Computed values

transition-state theory on r2SCAN+rVV10 predicts that tetrakis(ethylmethylamido)hafnium adsorbed on a full inhibitor layer of butanethiol (bound by BuSH + OH* → C4H9S* + H2O; 3.3 per nm²) on a-HfO2 slab with 6.7 surface OH per nm² (surface cell area 1.19 nm²) (remark: not checked against measurements; one patch of a glass that a learned potential made; with estimated vibrations) has a lg(k_des/s⁻¹), molecular desorption, T = 150 °C of 11.6.